Calculated properties

Calculations on Zr(NMe2)4 adsorbed on bare Ge(100), with buckled dimers (p(2×2)) (coverage 0.78 per nm², intact) with r2SCAN+rVV10 yield a minimum Zr-Ge distance between adsorbate Zr and surface Ge of 3.11 angstrom, a minimum N-Ge distance between adsorbate N and surface Ge of 2.00 angstrom, a largest Δr(Zr–N) upon adsorption of 0.309 angstrom, a largest Δr(C–N) upon adsorption of 0.030 angstrom and a largest Δr(C–H) upon adsorption of -0.011 angstrom.